Computed values

TaN(001)–amorphous HfO2–TaN(001) junction, Ta atom (bonded to 6 N at 2.12 to 2.41 Å; 2.0 Å into the electrode from the electrode's outer plane) in a stack by r2SCAN ΔSCF (remark: atoms' shifts narrowly missed their lab check; one small model of the interface) → Ta 4f binding energy relative to gas-phase TaF5 (solid referenced to the Fermi level, gas to the vacuum level) -12.08 eV, ΔBE (Ta 4f, vs. electrode-interior mean) -0.32 eV